DFT results

Crystal	Symmetry	Case	Functional	Theoretical E_g (direct) [eV]
In4Te2SeS	No. 156	-0.75% isotropic strain within the (0001) plane	HSE06@PBE	0.878